First-principles data

Lu11CuTa4O28 (P1) by r2SCANh → net spin moment 0.00 μB/atom
Ag4AuRu3(SO4)8 (P-1) by DFT-r2SCAN → formation enthalpy -1.10 eV atom⁻¹
(110)-oriented Cu3VSe4 surface (Pmn2_1) by DFT-r2SCAN → ionization potential 5.35 eV
Ra2Ba2O(O2)3 (P4/nmm) by r2SCAN+rVV10 → shear modulus G 38 GPa, E 97 GPa
PrCuAl3 (I4mm), H_i by DFT-r2SCAN (remark: 4f moments left out) → binding energy for single-H insertion -0.24 eV, change in cell volume induced by one extra hydrogen atom 1.8 Å3, total magnetic moment of the cell with one extra H atom relative to the pristine cell 0.00 Bohr magnetons
BeTiN2 (Pna21), (010) surface by DFT-r2SCAN → γ_surf 1.71 J/m²
(100)-oriented V3O7 surface (C2) by DFT-r2SCAN → γ_surf 0.24 J/m²
(201)-oriented BaRhPdInSn surface (P4/nmm) by DFT-r2SCAN → γ_surf 0.85 J/m²